alpha-cristobalite SiO2 (101) surface carrying 4.9 × 10¹⁴ single silanols/cm², band of the Si-O stretch of OH bonded to Si (mixed with the motion of the slab's own bonds; 3 modes per cell) at the reacting site after the step Hf-O-H* + ZnEt2 → Hf-O-ZnEt* + C2H6 (earlier: HfCl4 binds at O-H and loses Cl as HCl, then H2O replaces the grafted group's Cl with OH, releasing HCl (three times)), 1.6 nm² surface cell by DFT (PBEsol) (remark: such values missed their lab check in r2SCAN+rVV10; another conformer than in r2SCAN+rVV10; the product may have lower forms) → intensity-weighted ⟨ν̃_harm⟩ 942 cm^-1
β-Si3N4(0001) functionalized with NH2 at 6.0/nm² and NH at 6.0/nm², band of the antisymmetric Hf-N stretch of NH2 bonded to Hf (mixed with the rock of NH2 bonded to Hf; one mode per cell) at the reacting site after the step N-Hf(NH2)(NEtMe)2* + NH3 → N-Hf(NH2)2(NEtMe)* + HNEtMe (earlier: Hf(NEtMe)4 binds at N-H and loses NEtMe as HNEtMe, then NH3 replaces the grafted group's NEtMe with NH2, releasing HNEtMe), 1.5 nm² surface cell by DFT (PBEsol) (remark: such values missed their lab check in r2SCAN+rVV10; the product may have lower forms; less sure, as it couples to atoms that were held) → ν̃_harm 518 cm^-1